With r2SCAN+rVV10, we obtain for the etch step (*Si)SiI3 + H(g) → *Si• + SiHI3(g) (H• breaking the last Si-Si back bond) on Si(111) with one H on each top Si atom (1.15 nm² cell) (remark: this method missed its lab check on barriers; no saddle was found; semilocal DFT tends to lower or remove radicals' barriers; the barrier from the intact adsorbed state is unknown) an activation barrier (from the start of the path) of 0.00 eV and an overall barrier (largest rise from any state to a later one, desorption included) of 0.41 eV. With HSE06-D3(BJ) on r2SCAN+rVV10 geometries, we obtain for one Ne atom on free-standing graphene with a six-atom hole (one ring) (at the transition state for passing through) a size of the largest atomic moment that opposes the main one (in its PAW sphere) of 0.59 μB and a size of the largest atomic moment (in its PAW sphere) of 0.59 μB. Calculations on a B–C defect pair (B<sub>Si</sub>–C<sub>O</sub>) in alpha-quartz SiO<sub>2</sub> (#154) (charge 0, spin 1/2, about C1 symmetry, nucleus: O with 1 B at 1.35 Å and 1 Si at 1.61 Å, 2.46 Å from the atom with the most spin) with DFT-HSE06 yield a net p spin on the atom (in its PAW sphere) of 0.010 electrons. Calculations on the reaction Al(CH3)2(Cp)* → Al(CH3)(Cp)* + CH3* on Al/Ir-terminated IrAl(110) with harmonic transition-state theory on rev-vdW-DF2 (remark: this method missed its lab check on barriers; close to its periodic image, so may depend on the cell's size) yield a log10 of the forward rate constant in s⁻¹ (200 °C) of 10.0, a log10 of the forward rate constant in s⁻¹ (300 °C) of 10.5, a log10 of the forward rate constant in s⁻¹ (400 °C) of 10.9, a log10 of the backward rate constant in s⁻¹ (300 °C, per site at unit coverages) of 6.8 and a log10 of the reaction probability per collision from the gas (300 °C) of 0.0. With DFT-r2SCAN, we obtain for an O atom (bonded to 3 In and 1 Zn at 2.03 to 2.27 Å) in amorphous In-Zn oxide (In:Zn = 1:1) (defect-free, quenched sample 1) (remark: such values missed their lab check; a learned potential made the glass) a quadrupole coupling C_Q of ¹⁷O of -2.11 MHz and a field-gradient asymmetry η of 0.42. Calculations on gaseous MgClBr (name: bromochloromagnesium) with ωB97M-V//ωB97X-D3(BJ) (remark: not checked against measurements) yield an adiabatic ionization energy of 10.67 eV, a vertical electron affinity of 0.46 eV, an adiabatic electron affinity of 1.01 eV and an anion vertical detachment energy of 1.75 eV. With DFT-r2SCAN, we obtain for a free-standing 1.02 nm thick (001) film of TiAl (P4/mmm) (indices of the four-atom cell, 5 atomic layers, both faces Al-terminated) (remark: this method missed its lab check on elements' work functions) a work function of 4.09 eV. Calculations on intact adsorbed hexafluoroacetylacetone (enol) on ZrO<sub>2</sub>(-111) (monoclinic, clean surface) (coverage 0.75 per nm²) with r2SCAN on r2SCAN+rVV10 geometries (remark: at best metastable, as a reacted form is lower) yield a shift of the vacuum level by the adsorbate (relative to the adsorbate-free surface) of 0.26 eV. Calculations on an In atom (bonded to 5 O; to 6 O without the defect; 2.09 Å from the defect) at an O vacancy (charge 0; the missing O was bonded to 3 In and 1 Ga; nearest metals In at 1.5 Å, In at 2.1 Å, Ga at 2.5 Å, In at 2.8 Å and Ga at 3.5 Å) in amorphous InGaZnO<sub>4</sub> with DFT-r2SCAN (remark: not checked against measurements; a learned potential made the glass; with the core hole its sign may differ) yield an initial-state In 1s binding-energy shift (relative to its element's mean in the defect-free film) of 0.04 eV and an initial-state In 1s binding-energy shift (relative to the same atom without the defect) of 0.35 eV. With DFT (LDA), we obtain for wurtzite GaN doped with Hf (6.25% of cation sites), charge-compensated by cation vacancies (2.08% of cation sites) (stress-free, one quasi-random Ga44Hf3N48 cell) (remark: not checked against measurements) an electromechanical coupling kt² of 2.4 %. With DFT-r2SCAN, we obtain for As on Ga's site near the interface of Al2O3 on As-terminated In0.5Ga0.5As(001) (8.3 Å into the In0.5Ga0.5As from interface 1, the upper As-terminated (001) face of In0.5Ga0.5As against Al2O3) (remark: one site in one model; shallow levels aren't counted) a stable charge across the gap of In0.5Ga0.5As of 1 e. Calculations on the reaction Ru(chd)* + O* → Ru* + cyclo[CH(O)CH2CH2CHCHCH]* on Ru(10-15) (chd: 1,3-cyclohexadiene) with rev-vdW-DF2 (remark: this method missed its lab check; the barrier may be too low, as DFT didn't follow the whole path; the barrier may be far too high, as the path may not begin at the reactant's lowest pose; only an estimate, as no saddle converged) yield an activation barrier from the separately adsorbed reactants of 1.80 eV. Calculations on an extra Ru atom in amorphous HfSiO4 (charge +4, Fermi level at mid-gap, mean over cells' lowest sites) with DFT-r2SCAN (remark: not checked against measurements; a learned potential made the glass) yield a solution energy (against bulk Ru) of 6.23 eV and a solution energy (against a free Ru atom) of -0.04 eV. Calculations on the HF-induced Si-Si cleavage of the SiGe model cluster SiH<sub>2</sub>(OH)-Si(SiH<sub>3</sub>)<sub>2</sub>GeH<sub>3</sub> in water (3 further explicit waters, etchant at 1 mol/L, associative path) with PBE0-D3(BJ)/SMD//B3LYP-D4 (remark: this method missed its lab check) yield a Gibbs energy barrier at 25 °C (largest rise from the reactants or any minimum reached first) of 60.5 kJ/mol and a log10 of the Eyring rate per bond in s⁻¹ (25 °C, 1 mol/L of etchant) of 2.2. With HSE06-D3(BJ)//r2SCAN+rVV10, we obtain for tricarbonyl(trimethylenemethane)ruthenium adsorbed on a full inhibitor layer of butanethiol (bound by BuSH + OH* → C4H9S* + H2O; 3.1 per nm²) on a-Ta<sub>2</sub>O<sub>5</sub> with a surface OH coverage of 4.7 per nm² (1.27 nm² cell) (remark: not checked against measurements; one patch of a glass that a learned potential made; the slab has a lower form) a molecular adsorption energy (negative if bound) of -0.68 eV. With scalar-relativistic r2SCAN, we obtain for the H + O system (two neutral atoms in free space) (lowest electronic state found, spin-unrestricted) a net number of unpaired spins (0.25 Å apart) of 1, a net number of unpaired spins (0.3 Å apart) of 1, a net number of unpaired spins (0.35 Å apart) of 1, a net number of unpaired spins (0.4 Å apart) of 1, a net number of unpaired spins (0.45 Å apart) of 1 and a net number of unpaired spins (0.5 Å apart) of 1.